DFT results

| Crystal | Space group | Theory | Result | measured |
|---|---|---|---|---|
| CdRuY4 | F-43m | r2SCAN | volume 26.3 Å³ per atom | - |
| pyrite-type IrO2 | - | r2SCAN | density 12.78 g/cm³; energy above competing phases 82 meV/atom; cohesive energy 5.14 eV/atom; states at Fermi level 0.48 per eV per atom | IrO2 (P42/mnm): density = 11.7 g/cm³; IrO2 (tetragonal, P42/mnm): cohesive energy = 4.6736 eV per atom (0 K) |